crystal  space group  case  theory  remark  result
In6As3SbP2  P31m, No. 157  -2% uniaxial strain along [0001]  PET-OMAD-S+D3(BJ) (machine-learned potential)  -  strain energy E_s 3.160 meV atom⁻¹; stress along the uniaxial loading direction (positive for tension) -1.847 GPa
La2YAl3O9  Cmmm, No. 65  -  optB88-vdW  doubtful: it includes the strain energy of another functional's geometry  E_f -3.62 eV atom⁻¹
MgCd3Te4  P3m1, No. 156  -  PBE+D3  -  cell volume per atom 34.1 Å3/atom
GaAlNP  P3m1, No. 156  +1% biaxial strain in the (0001) plane  HSE06  -  calculated band gap E_g 0.17 eV
cubic antiperovskite Ca3NBi  -  -  PBEsol  -  calculated smallest direct gap 0.306 eV
Si2GeC  P63mc, No. 186  -  LDA  -  cell volume per atom 14.7 Å3/atom
HfPtSi  F-43m, No. 216  -  MACE-MPA-0 (machine-learned potential)  -  longitudinal sound velocity v_l (polycrystalline) 4.792 km/s; transverse acoustic velocity v_T in polycrystalline form 2.307 km/s; Debye temperature from elastic constants 290.4 K
GaAlB3N5  R3m, No. 160  +0.75% biaxial strain in the (11-20) plane  PBEsol  -  reciprocal of the direction-averaged inverse hole effective mass 0.946 m0; strain energy E_s 1.632 meV atom⁻¹; mean in-plane normal stress in the tension-positive convention 4.655 GPa